Sc3IrC4 (110) (C2/m) | r2SCAN | work function 3.60 eV
IrIn2 (110) (Fm-3m) | r2SCAN | work function 4.25 eV
Fe3GaSn2 (20-21) (P6/mmm) | r2SCAN | work function 4.37 eV
Th2Al3Si (Pmm2), (110) surface | r2SCAN | work function 3.80 eV
LaHf3N4 (01-15) (R-3m) | r2SCAN | work function 2.36 eV
Ni6AlGe (112) (P4/mmm) | r2SCAN | work function 4.82 eV
YZrFe4 (F-43m), (110) surface | r2SCAN | work function 3.69 eV
HfCuGa (P63/mmc), (10-12) surface | r2SCAN | work function 4.09 eV
NdTh8 (411) (I4/mmm) | r2SCAN | work function 3.34 eV
skutterudite-type NiP3 (100), NSP calculation | r2SCAN | work function 5.25 eV
HfAsTe (010) (Immm) | r2SCAN+rVV10 | work function 4.92 eV
Nb4Fe3 (P6/mmm), (10-12) surface | r2SCAN | work function 4.02 eV
YCoNi (Imma), (013) surface | r2SCAN | work function 3.51 eV
Bi5Fe2O12 (C2/m), (100) surface | r2SCAN | work function 4.36 eV
BiInS2 (100) (P21/m) | r2SCAN | work function 4.73 eV
CoMnN2 (11-23) (R-3m) | r2SCAN | work function 5.19 eV
CsCl-type ZrZn (111) | r2SCAN | work function 3.90 eV
RbCu2S3 (111) (Cmcm) | r2SCAN | work function 3.84 eV
Zr4Co2In5 (10-1) (P2/m) | r2SCAN | work function 4.51 eV
Rb6Au2Se (012) (Immm) | r2SCAN+rVV10 | work function 1.92 eV
NbNiGe (Pnma), (210) surface, no spin | r2SCAN | work function 4.58 eV
RuAl2 (001) (Fddd) | r2SCAN | work function 4.55 eV
Ni2In-type MnPtGa (10-13) | r2SCAN | work function 4.31 eV
TaMo7 (105) (Immm) | r2SCAN | work function 3.89 eV